Simulation summary

Within DFT-r2SCAN, YSr₇O₈ (Fm-3m) (spin-orbit: if heavy) is found to have an electrical resistivity due to phonon scattering at 300 K in the direction of highest conductivity (r²SCAN plus any spin-orbit coupling correction) of 34.16 micro-ohm cm, a maximum-to-minimum directional resistivity ratio from r2SCAN with any spin-orbit coupling correction of 1.00, a ρ_ph(77 K) from Ziman's formula (r2SCAN, with any SOC correction) of 2.85 micro-ohm cm, a phonon-limited temperature coefficient of resistivity α (300 K) of 0.413 % per K, an electron transport relaxation time τ_tr at 300 K (Drude model, r2SCAN, incl. any SOC correction) of 16.8 fs and a ħω_p (r2SCAN, incl. any SOC correction) of 2.92 eV.
Within DFT-r2SCAN, Sc₃B₄O (Imm2) is found to have an electrical resistivity due to phonon scattering at 300 K in the direction of highest conductivity (r²SCAN plus any spin-orbit coupling correction) of 12.64 micro-ohm cm.
Within DFT-r2SCAN, ordered MoGa₀.₇₅Al₄.₂₅ (P321) (spin-orbit: if heavy) is found to have an electrical resistivity due to phonon scattering at 300 K in the direction of highest conductivity (r²SCAN plus any spin-orbit coupling correction) of 12.10 micro-ohm cm, a maximum-to-minimum directional resistivity ratio from r2SCAN with any spin-orbit coupling correction of 1.47, a ρ_ph(77 K) from Ziman's formula (r2SCAN, with any SOC correction) of 1.26 micro-ohm cm, a temperature coefficient of the phonon-limited resistivity at 300 K (r2SCAN, with any spin-orbit correction) of 0.403 % per K, an electron transport relaxation time τ_tr at 300 K (Drude model, r2SCAN, incl. any SOC correction) of 24.9 fs and a ħω_p (r2SCAN, incl. any SOC correction) of 3.81 eV.
Within DFT-r2SCAN, RuSi₂ (P4/mmm) (spin-orbit: if heavy) is found to have an electrical resistivity due to phonon scattering at 300 K in the direction of highest conductivity (r²SCAN plus any spin-orbit coupling correction) of 23.65 micro-ohm cm, a maximum-to-minimum directional resistivity ratio from r2SCAN with any spin-orbit coupling correction of 1.16, a ρ_ph(77 K) from Ziman's formula (r2SCAN, with any SOC correction) of 3.32 micro-ohm cm, a temperature coefficient of the phonon-limited resistivity at 300 K (r2SCAN, with any spin-orbit correction) of 0.387 % per K, an electron transport relaxation time τ_tr at 300 K (Drude model, r2SCAN, incl. any SOC correction) of 13.0 fs and a ħω_p (r2SCAN, incl. any SOC correction) of 3.79 eV.
In₄Rh₃Ru (Cmmm) was studied in DFT-r2SCAN, where its electrical resistivity due to phonon scattering at 300 K in the direction of highest conductivity (r²SCAN plus any spin-orbit coupling correction) equals 4.09 micro-ohm cm.
Y₃C₂ (R-3m) (spin-orbit: if heavy) was studied in DFT-r2SCAN, where its electrical resistivity due to phonon scattering at 300 K in the direction of highest conductivity (r²SCAN plus any spin-orbit coupling correction) equals 21.03 micro-ohm cm, its maximum-to-minimum directional resistivity ratio from r2SCAN with any spin-orbit coupling correction equals 20.03, its ρ_ph(77 K) from Ziman's formula (r2SCAN, with any SOC correction) equals 3.31 micro-ohm cm, its temperature coefficient of the phonon-limited resistivity at 300 K (r2SCAN, with any spin-orbit correction) equals 0.412 % per K, its electron transport relaxation time τ_tr at 300 K (Drude model, r2SCAN, incl. any SOC correction) equals 38.8 fs and its unscreened plasma frequency ω_p from the r²SCAN functional equals 2.03 eV.
Within DFT-r2SCAN, Sc2RhIn (P4/mmm) (spin-orbit: if heavy) is found to have an electrical resistivity due to phonon scattering at 300 K in the direction of highest conductivity (r²SCAN plus any spin-orbit coupling correction) of 33.85 micro-ohm cm, a maximum-to-minimum directional resistivity ratio from r2SCAN with any spin-orbit coupling correction of 1.34, a ρ_ph(77 K) from Ziman's formula (r2SCAN, with any SOC correction) of 7.43 micro-ohm cm, a temperature coefficient of the phonon-limited resistivity at 300 K (r2SCAN, with any spin-orbit correction) of 0.349 % per K, a Drude scattering time τ at 300 K of 7.7 fs and an unscreened plasma frequency ω_p from the r²SCAN functional of 4.13 eV.
Within DFT-r2SCAN, BeTiSi (P6₃/mmc) (spin-orbit: if heavy) is found to have an electrical resistivity due to phonon scattering at 300 K in the direction of highest conductivity (r²SCAN plus any spin-orbit coupling correction) of 10.58 micro-ohm cm, a maximum-to-minimum directional resistivity ratio from r2SCAN with any spin-orbit coupling correction of 1.42, a ρ_ph(77 K) from Ziman's formula (r2SCAN, with any SOC correction) of 0.97 micro-ohm cm, a temperature coefficient of the phonon-limited resistivity at 300 K (r2SCAN, with any spin-orbit correction) of 0.436 % per K, an electron transport relaxation time τ_tr at 300 K (Drude model, r2SCAN, incl. any SOC correction) of 32.7 fs and a ħω_p (r2SCAN, incl. any SOC correction) of 3.37 eV.
Within DFT-r2SCAN, Sc₂YO₄ (Cmcm) is found to have an electrical resistivity due to phonon scattering at 300 K in the direction of highest conductivity (r²SCAN plus any spin-orbit coupling correction) of 25.93 micro-ohm cm.
fluorite-type CuAl2 (Fm-3m) (spin-orbit: if heavy) was studied in DFT-r2SCAN, where its electrical resistivity due to phonon scattering at 300 K in the direction of highest conductivity (r²SCAN plus any spin-orbit coupling correction) equals 4.02 micro-ohm cm, its maximum-to-minimum directional resistivity ratio from r2SCAN with any spin-orbit coupling correction equals 1.00, its ρ_ph(77 K) from Ziman's formula (r2SCAN, with any SOC correction) equals 0.36 micro-ohm cm, its temperature coefficient of the phonon-limited resistivity at 300 K (r2SCAN, with any spin-orbit correction) equals 0.405 % per K, its electron transport relaxation time τ_tr at 300 K (Drude model, r2SCAN, incl. any SOC correction) equals 18.2 fs and its ħω_p (r2SCAN, incl. any SOC correction) equals 8.17 eV.
V₂MgB₆ (R-3m) (spin-orbit: if heavy) was studied in DFT-r2SCAN, where its electrical resistivity due to phonon scattering at 300 K in the direction of highest conductivity (r²SCAN plus any spin-orbit coupling correction) equals 13.82 micro-ohm cm, its maximum-to-minimum directional resistivity ratio from r2SCAN with any spin-orbit coupling correction equals 1.09, its phonon-limited electrical resistivity at 77 K from the Ziman formula equals 0.52 micro-ohm cm, its temperature coefficient of the phonon-limited resistivity at 300 K (r2SCAN, with any spin-orbit correction) equals 0.518 % per K, its electron transport relaxation time τ_tr at 300 K (Drude model, r2SCAN, incl. any SOC correction) equals 46.0 fs and its ħω_p (r2SCAN, incl. any SOC correction) equals 2.70 eV.
Within DFT-r2SCAN, Pd5Zn2 (I4/mmm) (spin-orbit: if heavy) is found to have an electrical resistivity due to phonon scattering at 300 K in the direction of highest conductivity (r²SCAN plus any spin-orbit coupling correction) of 3.41 micro-ohm cm, a maximum-to-minimum directional resistivity ratio from r2SCAN with any spin-orbit coupling correction of 1.43, a ρ_ph(77 K) from Ziman's formula (r2SCAN, with any SOC correction) of 0.67 micro-ohm cm, a temperature coefficient of the phonon-limited resistivity at 300 K (r2SCAN, with any spin-orbit correction) of 0.354 % per K, an electron transport relaxation time τ_tr at 300 K (Drude model, r2SCAN, incl. any SOC correction) of 34.9 fs and a ħω_p (r2SCAN, incl. any SOC correction) of 6.08 eV.
CuPdMg₄ (I422) (spin-orbit: if heavy) was studied in DFT-r2SCAN, where its electrical resistivity due to phonon scattering at 300 K in the direction of highest conductivity (r²SCAN plus any spin-orbit coupling correction) equals 5.69 micro-ohm cm, its maximum-to-minimum directional resistivity ratio from r2SCAN with any spin-orbit coupling correction equals 1.33, its ρ_ph(77 K) from Ziman's formula (r2SCAN, with any SOC correction) equals 0.96 micro-ohm cm, its temperature coefficient of the phonon-limited resistivity at 300 K (r2SCAN, with any spin-orbit correction) equals 0.365 % per K, its Drude scattering time τ at 300 K equals 17.4 fs and its unscreened plasma frequency ω_p from the r²SCAN functional equals 6.73 eV.
Ni3Si2 (P21/m) (spin-orbit: if heavy) was studied in DFT-r2SCAN, where its electrical resistivity due to phonon scattering at 300 K in the direction of highest conductivity (r²SCAN plus any spin-orbit coupling correction) equals 11.75 micro-ohm cm, its maximum-to-minimum directional resistivity ratio from r2SCAN with any spin-orbit coupling correction equals 2.24, its ρ_ph(77 K) from Ziman's formula (r2SCAN, with any SOC correction) equals 2.17 micro-ohm cm, its temperature coefficient of the phonon-limited resistivity at 300 K (r2SCAN, with any spin-orbit correction) equals 0.378 % per K, its electron transport relaxation time τ_tr at 300 K (Drude model, r2SCAN, incl. any SOC correction) equals 13.6 fs and its ħω_p (r2SCAN, incl. any SOC correction) equals 4.75 eV.
Sc4Zr2Si3B3Se3 (P-62m) (spin-orbit: if heavy) was studied in DFT-r2SCAN, where its electrical resistivity due to phonon scattering at 300 K in the direction of highest conductivity (r²SCAN plus any spin-orbit coupling correction) equals 15.04 micro-ohm cm, its maximum-to-minimum directional resistivity ratio from r2SCAN with any spin-orbit coupling correction equals 3.37, its phonon-limited electrical resistivity at 77 K from the Ziman formula equals 1.48 micro-ohm cm, its temperature coefficient of the phonon-limited resistivity at 300 K (r2SCAN, with any spin-orbit correction) equals 0.437 % per K, its electron transport relaxation time τ_tr at 300 K (Drude model, r2SCAN, incl. any SOC correction) equals 34.0 fs and its ħω_p (r2SCAN, incl. any SOC correction) equals 2.71 eV.
Within DFT-r2SCAN, Al₃ZnSc₄ (R-3m) is found to have an electrical resistivity due to phonon scattering at 300 K in the direction of highest conductivity (r²SCAN plus any spin-orbit coupling correction) of 17.54 micro-ohm cm.
Within DFT-r2SCAN, ScTi2Ru3 (P4/mmm) (spin-orbit: if heavy) is found to have an electrical resistivity due to phonon scattering at 300 K in the direction of highest conductivity (r²SCAN plus any spin-orbit coupling correction) of 4.65 micro-ohm cm, a maximum-to-minimum directional resistivity ratio from r2SCAN with any spin-orbit coupling correction of 1.14, a ρ_ph(77 K) from Ziman's formula (r2SCAN, with any SOC correction) of 0.60 micro-ohm cm, a temperature coefficient of the phonon-limited resistivity at 300 K (r2SCAN, with any spin-orbit correction) of 0.380 % per K, an electron transport relaxation time τ_tr at 300 K (Drude model, r2SCAN, incl. any SOC correction) of 35.6 fs and a ħω_p (r2SCAN, incl. any SOC correction) of 5.32 eV.
Within DFT-r2SCAN, Pd₃S₈ (R-3) is found to have an electrical resistivity due to phonon scattering at 300 K in the direction of highest conductivity (r²SCAN plus any spin-orbit coupling correction) of 41.78 micro-ohm cm.
Within DFT-r2SCAN, ZnSc₃O (Pm-3m) is found to have an electrical resistivity due to phonon scattering at 300 K in the direction of highest conductivity (r²SCAN plus any spin-orbit coupling correction) of 23.69 micro-ohm cm.
Sc₃SiSe₂ (C2/c) was studied in DFT-r2SCAN, where its electrical resistivity due to phonon scattering at 300 K in the direction of highest conductivity (r²SCAN plus any spin-orbit coupling correction) equals 18.65 micro-ohm cm.
Rh₃Y₄ (R-3m) (spin-orbit: if heavy) was studied in DFT-r2SCAN, where its electrical resistivity due to phonon scattering at 300 K in the direction of highest conductivity (r²SCAN plus any spin-orbit coupling correction) equals 22.55 micro-ohm cm, its maximum-to-minimum directional resistivity ratio from r2SCAN with any spin-orbit coupling correction equals 1.00, its ρ_ph(77 K) from Ziman's formula (r2SCAN, with any SOC correction) equals 4.43 micro-ohm cm, its temperature coefficient of the phonon-limited resistivity at 300 K (r2SCAN, with any spin-orbit correction) equals 0.348 % per K, its electron transport relaxation time τ_tr at 300 K (Drude model, r2SCAN, incl. any SOC correction) equals 15.8 fs and its ħω_p (r2SCAN, incl. any SOC correction) equals 3.71 eV.
Within DFT-r2SCAN, AlSc₃B₄N₂ (R-3m) (spin-orbit: if heavy) is found to have an electrical resistivity due to phonon scattering at 300 K in the direction of highest conductivity (r²SCAN plus any spin-orbit coupling correction) of 19.99 micro-ohm cm, a maximum-to-minimum directional resistivity ratio from r2SCAN with any spin-orbit coupling correction of 2.47, a ρ_ph(77 K) from Ziman's formula (r2SCAN, with any SOC correction) of 0.86 micro-ohm cm, a phonon-limited temperature coefficient of resistivity α (300 K) of 0.521 % per K, an electron transport relaxation time τ_tr at 300 K (Drude model, r2SCAN, incl. any SOC correction) of 16.6 fs and a ħω_p (r2SCAN, incl. any SOC correction) of 3.44 eV.
InRh₂P (Pmmn) (spin-orbit: if heavy) was studied in DFT-r2SCAN, where its electrical resistivity due to phonon scattering at 300 K in the direction of highest conductivity (r²SCAN plus any spin-orbit coupling correction) equals 11.20 micro-ohm cm, its maximum-to-minimum directional resistivity ratio from r2SCAN with any spin-orbit coupling correction equals 2.29, its ρ_ph(77 K) from Ziman's formula (r2SCAN, with any SOC correction) equals 2.81 micro-ohm cm, its temperature coefficient of the phonon-limited resistivity at 300 K (r2SCAN, with any spin-orbit correction) equals 0.356 % per K, its electron transport relaxation time τ_tr at 300 K (Drude model, r2SCAN, incl. any SOC correction) equals 11.8 fs and its ħω_p (r2SCAN, incl. any SOC correction) equals 5.27 eV.
Al₄Co₃Fe₃Si₂ (Imm2) (spin-orbit: if heavy) was studied in DFT-r2SCAN, where its electrical resistivity due to phonon scattering at 300 K in the direction of highest conductivity (r²SCAN plus any spin-orbit coupling correction) equals 2.57 micro-ohm cm, its maximum-to-minimum directional resistivity ratio from r2SCAN with any spin-orbit coupling correction equals 1.04, its ρ_ph(77 K) from Ziman's formula (r2SCAN, with any SOC correction) equals 0.15 micro-ohm cm, its temperature coefficient of the phonon-limited resistivity at 300 K (r2SCAN, with any spin-orbit correction) equals 0.452 % per K, its electron transport relaxation time τ_tr at 300 K (Drude model, r2SCAN, incl. any SOC correction) equals 111.3 fs and its ħω_p (r2SCAN, incl. any SOC correction) equals 4.10 eV.
Within DFT-r2SCAN, Zr₃O (R-3c) is found to have an electrical resistivity due to phonon scattering at 300 K in the direction of highest conductivity (r²SCAN plus any spin-orbit coupling correction) of 35.84 micro-ohm cm.
Ga₂Ba₃Ge₂ (Immm) was studied in DFT-r2SCAN, where its electrical resistivity due to phonon scattering at 300 K in the direction of highest conductivity (r²SCAN plus any spin-orbit coupling correction) equals 52.61 micro-ohm cm.
ZrScN₂ (P4/mmm) (spin-orbit: if heavy) was studied in DFT-r2SCAN, where its electrical resistivity due to phonon scattering at 300 K in the direction of highest conductivity (r²SCAN plus any spin-orbit coupling correction) equals 10.12 micro-ohm cm, its maximum-to-minimum directional resistivity ratio from r2SCAN with any spin-orbit coupling correction equals 1.09, its ρ_ph(77 K) from Ziman's formula (r2SCAN, with any SOC correction) equals 0.56 micro-ohm cm, its temperature coefficient of the phonon-limited resistivity at 300 K (r2SCAN, with any spin-orbit correction) equals 0.482 % per K, its electron transport relaxation time τ_tr at 300 K (Drude model, r2SCAN, incl. any SOC correction) equals 10.3 fs and its ħω_p (r2SCAN, incl. any SOC correction) equals 6.65 eV.
Within DFT-r2SCAN, YBC₅ (Amm2) (spin-orbit: if heavy) is found to have an electrical resistivity due to phonon scattering at 300 K in the direction of highest conductivity (r²SCAN plus any spin-orbit coupling correction) of 16.47 micro-ohm cm, a maximum-to-minimum directional resistivity ratio from r2SCAN with any spin-orbit coupling correction of 2.24, a ρ_ph(77 K) from Ziman's formula (r2SCAN, with any SOC correction) of 1.93 micro-ohm cm, a temperature coefficient of the phonon-limited resistivity at 300 K (r2SCAN, with any spin-orbit correction) of 0.472 % per K, an electron transport relaxation time τ_tr at 300 K (Drude model, r2SCAN, incl. any SOC correction) of 17.2 fs and a ħω_p (r2SCAN, incl. any SOC correction) of 3.33 eV.
BeMgBN (P-3m1) (spin-orbit: if heavy) was studied in DFT-r2SCAN, where its electrical resistivity due to phonon scattering at 300 K in the direction of highest conductivity (r²SCAN plus any spin-orbit coupling correction) equals 31.68 micro-ohm cm, its maximum-to-minimum directional resistivity ratio from r2SCAN with any spin-orbit coupling correction equals 10.06, its ρ_ph(77 K) from Ziman's formula (r2SCAN, with any SOC correction) equals 0.80 micro-ohm cm, its phonon-limited temperature coefficient of resistivity α (300 K) equals 0.649 % per K, its electron transport relaxation time τ_tr at 300 K (Drude model, r2SCAN, incl. any SOC correction) equals 13.9 fs and its ħω_p (r2SCAN, incl. any SOC correction) equals 2.79 eV.
CaNi2Si2 (I4/mmm) (spin-orbit: if heavy) was studied in DFT-r2SCAN, where its electrical resistivity due to phonon scattering at 300 K in the direction of highest conductivity (r²SCAN plus any spin-orbit coupling correction) equals 12.32 micro-ohm cm, its maximum-to-minimum directional resistivity ratio from r2SCAN with any spin-orbit coupling correction equals 1.10, its ρ_ph(77 K) from Ziman's formula (r2SCAN, with any SOC correction) equals 1.73 micro-ohm cm, its temperature coefficient of the phonon-limited resistivity at 300 K (r2SCAN, with any spin-orbit correction) equals 0.382 % per K, its electron transport relaxation time τ_tr at 300 K (Drude model, r2SCAN, incl. any SOC correction) equals 12.3 fs and its ħω_p (r2SCAN, incl. any SOC correction) equals 5.51 eV.
Within DFT-r2SCAN, Ru₄Zr₃Sc (Im-3m) (spin-orbit: if heavy) is found to have an electrical resistivity due to phonon scattering at 300 K in the direction of highest conductivity (r²SCAN plus any spin-orbit coupling correction) of 3.86 micro-ohm cm, a maximum-to-minimum directional resistivity ratio from r2SCAN with any spin-orbit coupling correction of 1.00, a ρ_ph(77 K) from Ziman's formula (r2SCAN, with any SOC correction) of 0.52 micro-ohm cm, a temperature coefficient of the phonon-limited resistivity at 300 K (r2SCAN, with any spin-orbit correction) of 0.370 % per K, a Drude scattering time τ at 300 K of 45.6 fs and an unscreened plasma frequency ω_p from the r²SCAN functional of 5.27 eV.
Within DFT-r2SCAN, In₂NaSe₂ (R-3m) (spin-orbit: if heavy) is found to have an electrical resistivity due to phonon scattering at 300 K in the direction of highest conductivity (r²SCAN plus any spin-orbit coupling correction) of 85.46 micro-ohm cm, a maximum-to-minimum directional resistivity ratio from r2SCAN with any spin-orbit coupling correction of 6.51, a ρ_ph(77 K) from Ziman's formula (r2SCAN, with any SOC correction) of 26.63 micro-ohm cm, a temperature coefficient of the phonon-limited resistivity at 300 K (r2SCAN, with any spin-orbit correction) of 0.341 % per K, a Drude scattering time τ at 300 K of 6.6 fs and an unscreened plasma frequency ω_p from the r²SCAN functional of 2.50 eV.